- zinc-blende AlP (space group F-43m), C on Al's site, charge +1, no free-carrier scattering, 1e20 defects/cm³: HSE06 (partly with r2SCAN force constants) + T-matrix and Boltzmann transport (remark: the same calculation in r2SCAN missed its lab check on dopants that give free carriers; the defect's scattering is probably a little low) mean phonon-defect scattering rate (1 THz) 0.065 ns⁻¹, mean phonon-defect scattering rate (1.5 THz) 0.40 ns⁻¹, mean phonon-defect scattering rate (2 THz) 1.7 ns⁻¹, mean phonon-defect scattering rate (3 THz) 17 ns⁻¹, mean phonon-defect scattering rate (4 THz) 73 ns⁻¹, mean phonon-defect scattering rate (6 THz) 130 ns⁻¹
- MgO (space group Fm-3m), B on Mg's site, charge -1, B relaxed off the site, no free-carrier scattering, 1e20 defects/cm³: r2SCAN + T-matrix and Boltzmann transport (remark: this method missed its lab check on dopants that give free carriers; the defect's scattering is probably a little low) mean phonon-defect scattering rate (2 THz) 1.1 ns⁻¹, mean phonon-defect scattering rate (3 THz) 7.8 ns⁻¹, mean phonon-defect scattering rate (4 THz) 50 ns⁻¹, mean phonon-defect scattering rate (6 THz) 180 ns⁻¹, mean phonon-defect scattering rate (8 THz) 170 ns⁻¹, mean phonon-defect scattering rate (12 THz) 210 ns⁻¹
- wurtzite AlN, Ni interstitial, uncharged defects, concentration 1×10^20 cm^-3: HSE06 (partly with r2SCAN force constants) + T-matrix and Boltzmann transport (remark: the same calculation in r2SCAN missed its lab check) mean phonon-defect scattering rate (2 THz) 0.94 ns⁻¹, mean phonon-defect scattering rate (3 THz) 8.9 ns⁻¹, mean phonon-defect scattering rate (4 THz) 110 ns⁻¹, mean phonon-defect scattering rate (6 THz) 75 ns⁻¹, mean phonon-defect scattering rate (8 THz) 89 ns⁻¹, mean phonon-defect scattering rate (12 THz) 89 ns⁻¹
- β-SiC, Mg substitutional on C, q = +4, Mg relaxed into a vacancy–Mg_i-like complex, phonon–electron scattering omitted, n_def = 1 × 10^20 cm^-3: HSE06 (partly with r2SCAN force constants) + T-matrix and Boltzmann transport (remark: the same calculation in r2SCAN missed its lab check on dopants that give free carriers; the defect's scattering is probably a little low; from a small supercell, whose images affect the defect strongly) mean phonon-defect scattering rate (2 THz) 1.1 ns⁻¹, mean phonon-defect scattering rate (3 THz) 13 ns⁻¹, mean phonon-defect scattering rate (4 THz) 400 ns⁻¹, mean phonon-defect scattering rate (6 THz) 81 ns⁻¹, mean phonon-defect scattering rate (8 THz) 170 ns⁻¹, mean phonon-defect scattering rate (12 THz) 180 ns⁻¹
- α-Al₂O₃ (space group R3̄c), P substitutional on Al, charge state +2, free-carrier scattering neglected, defect concentration 1 × 10²⁰ cm⁻³: r2SCAN + T-matrix and Boltzmann transport (remark: this method missed its lab check on dopants that give free carriers; the defect's scattering is probably a little low) mean phonon-defect scattering rate (2 THz) 0.18 ns⁻¹, mean phonon-defect scattering rate (3 THz) 1.1 ns⁻¹, mean phonon-defect scattering rate (4 THz) 4.3 ns⁻¹, mean phonon-defect scattering rate (6 THz) 63 ns⁻¹, mean phonon-defect scattering rate (8 THz) 100 ns⁻¹, mean phonon-defect scattering rate (12 THz) 130 ns⁻¹
- zinc-blende GaAs (space group F-43m), W on Ga's site, charge +1, 2 unpaired electrons, no free-carrier scattering, 1e20 defects/cm³: HSE06 (partly with r2SCAN force constants) + T-matrix and Boltzmann transport (remark: the same calculation in r2SCAN missed its lab check on dopants that give free carriers; the defect's scattering is probably a little low; leaves out scattering by the defect's spin or reorientation) mean phonon-defect scattering rate (0.5 THz) 0.044 ns⁻¹, mean phonon-defect scattering rate (1 THz) 0.97 ns⁻¹, mean phonon-defect scattering rate (1.5 THz) 11 ns⁻¹, mean phonon-defect scattering rate (2 THz) 66 ns⁻¹, mean phonon-defect scattering rate (3 THz) 37 ns⁻¹, mean phonon-defect scattering rate (4 THz) 19 ns⁻¹
- zinc-blende GeSi, In substitutional on Ge, ordered model, q = -1, n_def = 1×10²⁰ cm⁻³, without phonon-carrier scattering: HSE06 (partly with r2SCAN force constants) + T-matrix and Boltzmann transport (remark: the same calculation in r2SCAN missed its lab check on dopants that give free carriers; the real, disordered material conducts heat much less well) mean phonon-defect scattering rate (0.5 THz) 0.0073 ns⁻¹, mean phonon-defect scattering rate (1 THz) 0.14 ns⁻¹, mean phonon-defect scattering rate (1.5 THz) 1.3 ns⁻¹, mean phonon-defect scattering rate (2 THz) 19 ns⁻¹, mean phonon-defect scattering rate (3 THz) 73 ns⁻¹, mean phonon-defect scattering rate (4 THz) 49 ns⁻¹
- C (space group Fd3̄m), substitutional Ca, charge state -2, free-carrier scattering neglected, defect concentration 1 × 10²⁰ cm⁻³: PBEsol (partly with r2SCAN force constants) + T-matrix and Boltzmann transport (remark: the same calculation in r2SCAN missed its lab check on dopants that give free carriers; from a small supercell, whose images affect the defect strongly) mean phonon-defect scattering rate (4 THz) 1500 ns⁻¹, mean phonon-defect scattering rate (6 THz) 23 ns⁻¹, mean phonon-defect scattering rate (8 THz) 27 ns⁻¹, mean phonon-defect scattering rate (12 THz) 77 ns⁻¹, mean phonon-defect scattering rate (16 THz) 170 ns⁻¹, mean phonon-defect scattering rate (24 THz) 130 ns⁻¹
- diamond cubic Si, C interstitial, defect charge +1, spin moment 1 μ_B, 1×10²⁰ defects per cm³, phonon-electron scattering not included: PBEsol (partly with r2SCAN force constants) + T-matrix and Boltzmann transport (remark: the same calculation in r2SCAN missed its lab check on dopants that give free carriers; leaves out scattering by the defect's spin or reorientation; from a small supercell, whose images affect the defect strongly) mean phonon-defect scattering rate (1 THz) 0.70 ns⁻¹, mean phonon-defect scattering rate (1.5 THz) 6.2 ns⁻¹, mean phonon-defect scattering rate (2 THz) 85 ns⁻¹, mean phonon-defect scattering rate (3 THz) 150 ns⁻¹, mean phonon-defect scattering rate (4 THz) 98 ns⁻¹, mean phonon-defect scattering rate (6 THz) 96 ns⁻¹
- wurtzite ZnO, P substitutional on Zn, charge state +3, free-carrier scattering neglected, defect concentration 1 × 10²⁰ cm⁻³: HSE06 (partly with r2SCAN force constants) + T-matrix and Boltzmann transport (remark: the same calculation in r2SCAN missed its lab check on dopants that give free carriers; the defect's scattering is probably a little low) mean phonon-defect scattering rate (1.5 THz) 16 ns⁻¹, mean phonon-defect scattering rate (2 THz) 190 ns⁻¹, mean phonon-defect scattering rate (3 THz) 130 ns⁻¹, mean phonon-defect scattering rate (4 THz) 140 ns⁻¹
- BN (space group F4̄3m), Al substitutional on B, uncharged defects, concentration 1×10^20 cm^-3: HSE06 (partly with r2SCAN force constants) + T-matrix and Boltzmann transport (remark: the same calculation in r2SCAN missed its lab check) mean phonon-defect scattering rate (3 THz) 0.097 ns⁻¹, mean phonon-defect scattering rate (4 THz) 0.34 ns⁻¹, mean phonon-defect scattering rate (6 THz) 2.6 ns⁻¹, mean phonon-defect scattering rate (8 THz) 17 ns⁻¹, mean phonon-defect scattering rate (12 THz) 240 ns⁻¹, mean phonon-defect scattering rate (16 THz) 100 ns⁻¹
- monoclinic Ga₂O₃, oxygen vacancies, 1 × 10²⁶ m⁻³ uncharged defects on triply coordinated O sites with two tetrahedrally coordinated Ga neighbors: r2SCAN + T-matrix and Boltzmann transport (remark: this method missed its lab check; the longest shear waves are probably too slow; a lower structure may have been missed; this charge state may not be the stable one) mean phonon-defect scattering rate (1 THz) 0.14 ns⁻¹